Computed values

## Si2N2O (Cmc21), Al migration by the interstitial mechanism, path: the lowest for long-range travel along one line, charge +3
r²SCAN results
remark: it may have changed its form; not checked against measurements
Em at +2% biaxial (001) in-plane strain: 0.466 eV